Compound	Space group	System	Theory	Result
Ti₂SSe₃	-	two-dimensional (2D) nanosheet	LDA	average DOS within approximately ±0.2 eV of the Fermi level 0.281 states/eV per atom
Zn₂HgMgTe₄	Amm2	-	r²SCAN	calculated direct band gap 0.924 eV
Al₃GaPd₄La₂	P-4m2	uniaxial strain ε = -3.6% along [001]	PBEsol	atomic volume 19.1 Å³ per atom
Ge2MgSSe2	P-3m1	-	HSE06	calculated E_gap 0.86 eV